Computed values

Within HSE06 hybrid DFT, monoclinic As2Te6Ti (No. 12) is found to have a calculated band gap of 0.00 eV. monoclinic As4Sc2YZr (No. 10) was studied in r2SCAN meta-GGA, where its electrons per atom (filled shells, As 4p) equals 4.0 and its band centre from the Fermi level (filled shells, As 4p) equals -3.23 eV.